{"compound": "ordered W0.25Mo0.75", "space_group": "#8", "method": "DFT (r2SCAN)", "states at the Fermi level per eV per atom of its element (W 5d)": 0.34, "states at the Fermi level per eV per atom of its element (Mo 4d)": 0.44}
{"compound": "Ta4Ru5Sn", "space_group": "P4/mmm", "method": "DFT (r2SCAN)", "interband ε2 (3 eV)": 26, "interband ε2 (5 eV)": 14}
{"compound": "SnCu3Pt4", "space_group": "#139", "method": "DFT (r2SCAN)", "elastic constant (C11) [GPa]": 281, "elastic constant (C12) [GPa]": 160, "elastic constant (C13) [GPa]": 184, "elastic constant (C33) [GPa]": 243, "elastic constant (C44) [GPa]": 83.8, "elastic constant (C66) [GPa]": 87.0}
{"compound": "Zn2Ca5Sb", "space_group": "#140", "method": "DFT (r2SCAN)", "log moment slope with log volume": 0.29, "hydrostatic bulk modulus [GPa]": 32.8}